Calculated properties

| compound | space group | theory | remark | result |
|---|---|---|---|---|
| trigonal CrMnNaBr₆ | P312 | r²SCAN+U+rVV10 | - | maximum local moment m_max 4.56 μB; magnetic polarization J 0.40 T; energy advantage of parallel spin alignment over the best alternative arrangement 12 meV per magnetic atom |
| tetragonal InCoSc₂ | P4/mmm | PBEsol | the magnetic order is undecided | maximum local moment m_max 0.71 μB; magnetic polarization J 0.08 T; unsigned degree of spin polarisation at E_F 16 %; energy advantage of parallel spin alignment over the best alternative arrangement 4 meV per magnetic atom |
| NaGaTi2O2 | P-6m2 | r2SCAN | the magnetic order is undecided | maximum local moment m_max 0.42 μB; magnetic polarization J 0.22 T; unsigned degree of spin polarisation at E_F 39 %; energy advantage of parallel spin alignment over the best alternative arrangement 1 meV per magnetic atom |
| orthorhombic FeMgB₄ | Cmmm | r2SCAN | - | maximum local moment m_max 1.05 μB; magnetic polarization J 0.00 T; unsigned degree of spin polarisation at E_F 0.0 %; energy advantage of parallel spin alignment over the best alternative arrangement -35.8 meV per magnetic atom |
| tetragonal HfGdH₄ | P4/mmm | r2SCAN | - | maximum local moment m_max 6.89 μB; magnetic polarization J 1.36 T; unsigned degree of spin polarisation at E_F 22 %; energy advantage of parallel spin alignment over the best alternative arrangement 8 meV per magnetic atom |
| rhombohedral SnInCu₄Mn₂ | R3̄m | r2SCAN | - | maximum local moment m_max 3.96 μB; magnetic polarization J 0.80 T; unsigned degree of spin polarisation at E_F 8 %; energy advantage of parallel spin alignment over the best alternative arrangement 54 meV per magnetic atom |
| trigonal Ir₂NaO₆ | P3̄1m | PBEsol | - | maximum local moment m_max 0.15 μB; magnetic polarization J 0.00 T; unsigned degree of spin polarisation at E_F 0.0 %; energy advantage of parallel spin alignment over the best alternative arrangement -5 meV per magnetic atom |
| Cu2InCrSe4 | Pm | r2SCAN | - | maximum local moment m_max 3.07 μB; magnetic polarization J 0.00 T; energy advantage of parallel spin alignment over the best alternative arrangement -14 meV per magnetic atom |
| KBa | P-3m1 | r2SCAN | - | maximum local moment m_max 0.12 μB; magnetic polarization J 0.01 T; unsigned degree of spin polarisation at E_F 30 % |
| orthorhombic CrScC₂ | Pmmn | PBEsol | the magnetic order is undecided | maximum local moment m_max 0.53 μB; magnetic polarization J 0.15 T; unsigned degree of spin polarisation at E_F 5 %; energy advantage of parallel spin alignment over the best alternative arrangement 3 meV per magnetic atom |